With DFT (r2SCAN), we obtain for YIrAl2 (Cmcm) a first-neighbor distance r(Ir–Al) of 2.54 Å and a first-neighbor distance r(Y–Ir) of 2.87 Å.
Calculations on Y₂NbRh₅Ga₂ (P4/mbm) with DFT (r2SCAN) yield a first-neighbor distance r(Rh–Ga) of 2.47 Å, a first-neighbor distance r(Nb–Rh) of 2.73 Å and a first-neighbor distance r(Y–Ga) of 2.80 Å.
Calculations on Mn3In4Cl10 (I4/mmm) with r²SCAN+U+rVV10 yield a first-neighbor distance r(Mn–Cl) of 2.47 Å and a first-neighbor distance r(In–Cl) of 3.07 Å.
Calculations on SrNi₂Pt₃ (P6/mmm) with DFT (r2SCAN) yield a first-neighbor distance r(Ni–Pt) of 2.54 Å and a first-neighbor distance r(Sr–Ni) of 3.11 Å.
Calculations on TaPd₅Al₂ (I4/mmm) with DFT (r2SCAN) yield a first-neighbor distance r(Pd–Al) of 2.61 Å, a dNN(Pd–Pd) of 2.79 Å and a first-neighbor distance r(Ta–Pd) of 2.79 Å.
With DFT (r2SCAN), we obtain for ScHf₃C₂Se₂ (P3m1) a first-neighbor distance r(Hf–C) of 2.29 Å, a first-neighbor distance r(Sc–C) of 2.35 Å and a first-neighbor distance r(Hf–Se) of 2.74 Å.
Calculations on HfTiIn₂ (P4/mmm) with DFT (r2SCAN) yield a first-neighbor distance r(Ti–In) of 3.02 Å and a dNN(Hf–Hf) of 3.05 Å.
Calculations on Cs2KGaSb2 (Ibam) with r²SCAN+rVV10 yield a first-neighbor distance r(Ga–Sb) of 2.76 Å, a first-neighbor distance r(K–Sb) of 3.45 Å and a first-neighbor distance r(Cs–Sb) of 3.70 Å.
Calculations on RuIr₃ (I4/mmm) with DFT (r2SCAN) yield a dNN(Ir–Ir) of 2.71 Å and a first-neighbor distance r(Ru–Ir) of 2.71 Å.
Calculations on K2InNpBr6 (P21/c) with r²SCAN+U yield a first-neighbor distance r(Np–Br) of 2.90 Å, a first-neighbor distance r(In–Br) of 3.23 Å and a first-neighbor distance r(K–Br) of 3.30 Å.
With DFT (r2SCAN), we obtain for Sr₁₀Ca (C2/m) a dNN(Sr–Sr) of 4.21 Å and a first-neighbor distance r(Sr–Ca) of 4.22 Å.
With DFT (r2SCAN), we obtain for NaEuP₄O₁₂ (P2₁/c) a first-neighbor distance r(P–O) of 1.48 Å, a first-neighbor distance r(Eu–O) of 2.36 Å and a first-neighbor distance r(Na–O) of 2.37 Å.
Calculations on LiErS₂ (R-3m) with DFT (r2SCAN) yield a first-neighbor distance r(Er–S) of 2.70 Å and a first-neighbor distance r(Li–S) of 2.72 Å.
With DFT (r2SCAN), we obtain for Mn₂Ni₉Bi (P4/mmm) a dNN(Ni–Ni) of 2.48 Å, a first-neighbor distance r(Mn–Ni) of 2.49 Å and a first-neighbor distance r(Ni–Bi) of 2.58 Å.
Calculations on SrGa2S4 (I422) with DFT (r2SCAN) yield a first-neighbor distance r(Ga–S) of 2.29 Å and a first-neighbor distance r(Sr–S) of 3.16 Å.
With r²SCAN+U, we obtain for Ti₁₉O₃₀ (P1) a first-neighbor distance r(Ti–O) of 1.81 Å.